Within r2SCAN+rVV10, the reaction N-H* + HfCl4 → N-HfCl3* + HCl at a full inhibitor layer of acetylacetone (enol) (bound by Hacac + NH2* → C5H7O2* + NH3; 3.4 per nm²) on amorphous Si3N4 with 4.3 NH2 and 4.3 NH per 100 Å² of surface (simulation cell cross-section 1.16 nm²) (remark: not checked against measurements; an unconfirmed saddle; its edge-sharing tetrahedra may be unusually reactive; one patch of a glass that a learned potential made; the slab has a lower form) is found to have an apparent barrier (transition state vs. separated reactants) of 1.61 eV, an Ea from the adsorbed state of 3.08 eV and a ΔETS = ETS(with inhibitor) − ETS(without inhibitor), best site on each surface of 2.90 eV.
SiMe4 adsorbed on α-quartz SiO2(0001) with 9.7 geminal silanols per nm² (coverage 0.70 per nm², intact) was studied in HSE06-D3//r2SCAN+rVV10 (remark: the same calculation in r2SCAN+rVV10 missed its lab check), where its adsorption energy, negative when adsorption is favourable equals -0.35 eV.